Simulation summary

crystal; space group; expt.; method; result
AgCu2SbS4; Pmn21; -; HSE06; computed E_g (direct) 0.73 eV
ordered AlSb0.5P0.5; #122; -; HSE06; "computed E_g (direct) 1.80 eV; computed band gap including spin-orbit coupling 1.70 eV"
sulvanite Cu3NbS4; P-43m; -; HSE06; computed E_g (direct) 3.12 eV
Cu3SnP7; #11; -; HSE06; computed E_g (direct) 1.25 eV
AgHg2BS4; #31; -; HSE06; computed E_g (direct) 1.70 eV
PbSc2S4; #62; PbSc2S4 (orthorhombic): density 4.711 g/cm³ (X-ray density); HSE06; "computed E_g (direct) 2.59 eV; computed band gap including spin-orbit coupling 2.19 eV; ρ 4.67 g cm⁻³; energy above the convex hull of competing phases -2 meV atom⁻¹"
Ca2LaRuO6; Pc; -; HSE06; computed E_g (direct) 2.84 eV
Mg2CdZnS4; #121; -; HSE06; "computed E_g (direct) 3.44 eV; computed band gap including spin-orbit coupling 3.41 eV; ρ 3.25 g cm⁻³; energy above the convex hull of competing phases 16 meV atom⁻¹"
RbTlTiO3; #63; -; HSE06; computed E_g (direct) 4.24 eV
mercury(II) hydroxide fluoride; #19; -; HSE06; computed E_g (direct) 3.12 eV
AgIn3P2Se2; P-4m2; -; HSE06; "computed E_g (direct) 0.94 eV; computed band gap including spin-orbit coupling 0.89 eV"
InSbTe3; #160; -; HSE06; computed E_g (direct) 1.14 eV